Formula & Symmetry & System & Functional & Remark & Result \\
\hline
aqueous cleavage of the Zr-O bond of Zr(OH)3-OSi(OH)3 (a cluster model of a silicate of Zr) by acid hydrolysis with H3O⁺ & - & reactants plus 3 explicit H2O, etchant conc. 1 M, hydrolysis route & ωB97M-V/C-PCM//B3LYP-D4 & this method missed its lab check; includes the metal's uptake of water; the metal may hold too few waters; forms with a further bridge, which can be much lower, were left out & ΔG(separated reactants → reactant complex) at 25 °C -82.3 kJ mol⁻¹; ΔGTS relative to the free reactants for Zr–O bond scission at 25 °C 3.3 kJ mol⁻¹; G_rel of the product complex (25 °C, reference: infinitely separated reactants) -49.8 kJ mol⁻¹ \\
short-circuited Ir(001)/BaTiO₃(001)/Ir(001) capacitor with a tetragonal P4mm film & - & 16 cation planes thick, ending in TiO2 below and BaO above, fcc Ir strained to fit the film, abrupt single-domain model, polarized away from the top interface & LDA on r2SCAN+rVV10 geometries & not checked against measurements; carriers spilled into the film in r2SCAN+rVV10, so barriers and fields reflect a pinned band edge, not the interface & E⊥ in the film (normal to the film plane, negative if opposing P) -0.4 MV/cm \\
cyclo[C(CHCH₂)CHCHCHCHCH]* → cyclo[C(CHCH)CHCHCHCHCH]* + H* on Mo(321) & - & - & harmonic transition-state theory on optB88-vdW//rev-vdW-DF2 & the same calculation in rev-vdW-DF2 missed its lab check on barriers & log10(kf/s⁻¹) at 200 °C 4.9; log10(kf/s⁻¹) at 300 °C 6.4; log10(kf/s⁻¹) at 400 °C 7.4; log₁₀(k_−1/s⁻¹), reverse step, per site with θ = 1 for each reacting adsorbate, T = 300 °C 3.1; log10 of the reactive uptake coefficient per gas-surface collision at T = 300 °C 0.0 \\
AlN(0001) with 3/4 ML NH₂ and 1/4 ML NH₃ on the top-layer Al atoms & - & reaction N-H* + Ru(EtCp)(dmpd) → N-Ru(EtCp)* + Hdmpd (Ru(EtCp)(dmpd) = (2,4-dimethylpentadienyl)(ethylcyclopentadienyl)ruthenium), 1.00 nm² periodic slab model & rev-vdW-DF2//r2SCAN+rVV10 & r2SCAN+rVV10 missed its lab check on barriers; a higher saddle may lie on the way; crowded by its periodic images; the polar slab has an unscreened field & Ea from the adsorbed state 2.64 eV; apparent barrier (transition state vs. separated reactants) 1.95 eV \\
alpha-quartz SiO2 & P3221 & C on O's site next to interstitial H, charge 0, C1 symmetry, local vibrational mode: the highest of 2, mainly a stretch of C-H & RPBE at r2SCAN's lattice & - & wave number within the harmonic approximation 3160 cm^-1 \\
Rh single atom + 21.8° 5/7 tilt GB (B-B bonds) in free-standing h-BN monolayer & - & relaxed adsorption geometry, approach from above & r2SCAN+rVV10 & this method missed its lab check & Δz from the sheet mid-plane (positive upward) 2.04 Å \\
In₀.₅Ga₀.₅P(001)-2×2:H & - & reaction H(g) + H* → H2(g) (abstraction by a radical) at a surface P atom, 1 H atom per dimer, A_cell = 1.28 nm² & r2SCAN+rVV10 & not checked against measurements; one random arrangement of the alloy & reaction energy ΔE, separated reactants → separated products -1.35 eV \\
the gas-phase dissociative electron attachment e⁻ + ZrF2(OH) → ZrF(OH) + F⁻ & - & - & ωB97M-V//ωB97X-D3(BJ) & not checked against measurements; a ground state's spin is unsure & 0 K thermochemical limit for the reaction 3.64 eV \\
gaseous Rh(OH)3 & - & name: trihydroxorhodium & binary-encounter-Bethe (BEB) theory on Hartree-Fock orbitals with an ωB97M-V threshold & not checked against measurements; Hartree-Fock's electronic state may differ from DFT's & total electron ionization cross section at 70 eV 9.55 Å²; total electron ionization cross section at 100 eV 9.85 Å²; total electron ionization cross section at 200 eV 8.58 Å²; total electron ionization cross section at 500 eV 5.44 Å²; total electron ionization cross section at 1000 eV 3.40 Å² \\
amorphous InGaZnO4 (cooled at 270 K/ps) & - & O atom (bonded to 2 In and 1 Zn; 3.49 Å from the defect) at an O vacancy holding one H (charge -1; as H on metal; the missing O was bonded to 1 In and 3 Zn; nearest metals In at 1.6 Å, In at 1.8 Å, Zn at 2.0 Å, Zn at 3.6 Å and In at 3.9 Å) & HSE06 on r2SCAN geometries & such values missed their lab check; a learned potential made the glass; metals trap two of the electrons, and in HSE06 such forms are almost never as stable as charge +1; includes a lasting rearrangement of the glass & NQCC C_Q for ¹⁷O 5.68 MHz \\
bare W(110) & - & reaction MoCl5 → MoCl4* + Cl* at a full inhibitor layer of 1-hexene (bound by BuCHCH2 → C6H11* + ½ H2; 3.4 per nm²), less one molecule per cell,, 1.48 nm² cell & rev-vdW-DF2//r2SCAN+rVV10 & not checked against measurements; the inhibitors move aside, over an unknown barrier & reaction energy with the products still adsorbed, referenced to the separated reactants -2.42 eV \\
scission of HN(CH₃)₂* into N(CH₃)₂* and H* on the (100) face of the δ phase of Ni₂Si terminated by Ni (axes b < a < c) & - & - & harmonic transition-state theory on RPBE//rev-vdW-DF2 & - & log10(kf/s⁻¹) at 200 °C -4.5; log10(kf/s⁻¹) at 300 °C -1.6; log10(kf/s⁻¹) at 400 °C 0.5; log₁₀(k_−1/s⁻¹), reverse step, per site with θ = 1 for each reacting adsorbate, T = 300 °C 3.2; log10 of the reactive uptake coefficient per gas-surface collision at T = 300 °C -12.4 \\
the gas-phase dissociation SnH(CF3) → Sn(CF3) + H & - & - & PBE0-D3(BJ)//ωB97X-D3(BJ) & not checked against measurements & bond dissociation energy at 0 K 2.49 eV \\
Co solute at the Σ13(431)[1̄11] symmetric tilt grain boundary of fcc Cu & - & substitutional at Cu site, 3.07 solute atoms/nm² & LDA & - & local magnetic moment on the Co solute 1.34 μB \\
GaN & - & tungsten interstitial (Wᵢ), overall spin moment 0 μB when the defect charge is +4, 1 μB when it is +3, metastable arrangement when it is +3 & HISS & this method missed its lab check & (4+/3+) transition level above the valence band 1.72 eV; (4+/3+) transition level below the conduction band 2.34 eV \\
an isolated pair of neutral Cu and Xe atoms & - & lowest electronic state found, relative to the separate atoms & scalar-relativistic Hartree-Fock & not checked against measurements & two-body interaction energy at 0.7 Å separation 740.5 eV; two-body interaction energy at 0.8 Å separation 449.6 eV; two-body interaction energy at 0.9 Å separation 273.3 eV; two-body interaction energy at 1 Å separation 168.2 eV; two-body interaction energy at 1.1 Å separation 105.9 eV; two-body interaction energy at 1.2 Å separation 68.36 eV \\
4H-SiC with SiO₂ films on its polar faces (model 2) & - & C atom (bonded to 1 H at 1.09 Å and 3 Si at 1.86 to 1.87 Å; 0.8 Å into the 4H-SiC from the interface at the C face (000-1) of 4H-SiC) in a stack & r2SCAN ΔSCF on HSE06 geometries & atoms' shifts narrowly missed their lab check; one small model of the interface & C 1s XPS peak shift toward higher binding energy from the average position inside the 4H-SiC 0.27 eV \\
Si dangling bond (Ge, O, Si back bonds) near the interface in HfO₂/SiO₂/Si₀.₅Ge₀.₅(001) strained to match Si & - & 0.4 Å into the Si0.5Ge0.5 from interface 4, the lower (001) face of Si0.5Ge0.5 against SiO2, total charge +1, reaction: Si-H + H in a bond of the channel → bare Si + H2 & r2SCAN & one path at one site in one model; only H's modes are counted; the same calculation in HSE06 missed its lab check & change in forward barrier height due to zero-point energy, for hydrogen -0.083 eV; ZPE(TS) − ZPE(initial state), D isotope -0.059 eV; ZPE(transition state) − ZPE(final state) for hydrogen -0.048 eV; zero-point vibrational energy correction to the reverse activation barrier, deuterium isotope -0.034 eV; ZPE correction to the reaction energy (H) -0.035 eV; zero-point energy correction to the reaction energy, with deuterium -0.025 eV \\
CH₃C(CH₂)(CH₃)N* → CH₃C(CH₂)CH₃* + N* on the Si-terminated Mo₅Si₃(110) surface & - & - & optB88-vdW//rev-vdW-DF2 & the same calculation in rev-vdW-DF2 missed its lab check & activation barrier relative to the adsorbed reactant 0.96 eV \\
6-cation-layer free-standing (001) slab of C2/m θ-Al₂O₃ & - & indexed with a = 11.8 Å, b = 2.9 Å, c = 5.6 Å, (2×1) slab, each surface with 1 adsorbed H₂O per 34 Å² & r2SCAN+rVV10 & not checked against measurements & mean cation–anion bond length in cation layer 1 (numbered from the surface, average of the two faces) 1.860 Å; mean cation–anion bond length in cation layer 2 (numbered from the surface, average of the two faces) 1.850 Å; mean cation–anion bond length in cation layer 3 (numbered from the surface, average of the two faces) 1.850 Å \\
amorphous InGaZnO_x (In/Ga/Zn molar ratio 2/1/3) & - & In atom (bonded to 5 O; 3.92 Å from the defect) at an O vacancy (charge 0; the missing O was bonded to 1 In, 2 Ga and 1 Zn; nearest metals Ga at 1.5 Å, In at 1.9 Å, Zn at 2.0 Å, Ga at 2.4 Å and In at 3.2 Å) & HSE06 on r2SCAN geometries & such values missed their lab check, which had only other elements; a learned potential made the glass & C_Q(¹¹⁵In) 315 MHz \\
clean Rh(111) & - & O atom (bonded to H and C) of intact adsorbed HCOOH, coverage = 1.01/nm2 & PBEsol ΔSCF on r2SCAN+rVV10 geometries & at best metastable, as a reacted form is lower & O 1s core-level binding energy relative to EF (calibrated against one experimental peak) 533.10 eV \\
amorphous InGaZnO_x (In/Ga/Zn molar ratio 3/2/1) & - & In atom (neighbours O at 2.13, 2.17, 2.23, 2.25, 2.27 and 2.29 Å; nearest metal Ga at 3.16 Å; 5.07 Å from the defect) at an O vacancy (charge +1; the missing O was bonded to 1 In, 2 Ga and 1 Zn; nearest metals In at 2.0 Å, Ga at 2.0 Å, Zn at 2.5 Å, Ga at 2.5 Å and Ga at 3.5 Å) & LAK on r2SCAN geometries & not checked against measurements; a learned potential made the glass; the isotropic part lacks core polarization; this form is never the stable one in HSE06 & Fermi contact term for ¹¹⁵In 24.4 MHz; principal value of A(¹¹⁵In) with the smallest magnitude 23.2 MHz; intermediate-magnitude principal value of the ¹¹⁵In hyperfine tensor 23.6 MHz; principal hyperfine parameter Aii of ¹¹⁵In (largest in magnitude) 26.3 MHz \\
bulk solid Ga₂O₃ & C2/m & etch reaction 1/2 Ga2O3(s) + 3 HCl(g) + pyridine(g) → GaCl3(py)(g) + 1.5 H2O(g) (py = pyridine) & RPBE//r2SCAN+rVV10 & only r2SCAN+rVV10 has a lab check's verdict & total reaction energy per atom removed -2.06 eV \\
amorphous InGaZnO_x (In/Ga/Zn molar ratio 5/1/3) & - & O atom (bonded to 3 In and 1 Zn; 2.96 Å from the defect) (the higher in coupling of 2 such) at an O vacancy holding one H (charge -1; as H on metal; the missing O was bonded to 1 Ga and 2 Zn; nearest metals In at 1.6 Å, In at 1.8 Å, Zn at 1.9 Å, Zn at 3.5 Å and In at 3.6 Å) & LAK on r2SCAN geometries & such values missed their lab check; a learned potential made the glass; it may ionize in a larger cell; metals trap two of the electrons, and in HSE06 such forms are almost never as stable as charge +1 & NQCC C_Q for ¹⁷O 2.54 MHz \\
the gas-phase dissociative electron attachment e⁻ + GeMe2I → GeMeI⁻ + CH3 & - & - & B2GP-PLYP-D3(BJ)//ωB97X-D3(BJ) & not checked against measurements & 0 K thermochemical limit for the reaction 0.49 eV \\
bare GaAs(110) & - & recoil ejection of As from the surface, kick 25° from the outward normal at a random open azimuth to the As atom, which has 3 As-Ga bonds to the surface and is outermost, 1.35 nm² cell at 0 K, one trajectory after a recoil of 9.215 eV & r2SCAN molecular dynamics & - & surface-normal KE of As (t = 123.11 fs) 1.06 eV; surface-normal KE of As (t = 159.6 fs) 0.73 eV; surface-normal KE of As (t = 194.37 fs) 0.63 eV \\
wurtzite AlN with Mg on 16.7% of the cation sites and Ta on 8.33% of the cation sites & - & stress-free, one quasi-random Al36Mg8Ta4N48 cell, single domain & PBEsol & not checked against measurements & stress-form piezoelectric constant (e33) 1.90 C m⁻²; stress-form piezoelectric constant (e31) -0.60 C m⁻²; stress-form piezoelectric constant (e15) -0.30 C m⁻²; piezoelectric modulus e31,f of a laterally clamped film -1.41 C m⁻² \\
t-HfO₂ (101) slab in vacuum (P42/nmc, 6 cation layers) & - & indexed on a 3.6 × 3.6 × 5.2 Å cell, bare, doped with 1 Y for Hf and 1 interstitial H per 45 Å² cell, dopants in the outermost cation layer & r2SCAN+rVV10 & not checked against measurements; the doped film is only metastable & ⟨ECoN⟩ of Y 6.8; average Y bond length 2.314 Å; average Bader charge of Y 2.27 e; minimum separation d_min between yttrium and hydrogen atoms 3.11 Å; bond-vector change averaged over bonds far from the dopants 0.01 Å \\
Al at the Σ7 (0001) twist grain boundary in hcp Ru & - & most stable site, one solute atom per 1.33 nm² & r2SCAN & - & distance between the aluminum solute and its closest ruthenium neighbor 2.57 Å; Bader charge on the Al solute atom 1.95 e; site volume of the Al solute from Voronoi tessellation 14.3 Å³ \\
reaction Al(CH3)(Cp)* → Al(Cp)* + CH3* on Al/Co-terminated CoAl(110) & - & - & rev-vdW-DF2 & this method missed its lab check & activation barrier relative to the adsorbed reactant 1.04 eV \\
gas-phase reaction AlH2(CH3O) → AlH2 + CH3O & - & - & RPBE//PBE0-D3(BJ) & not checked against measurements & ΔHr(T = 298 K) 423.9 kJ mol⁻¹ \\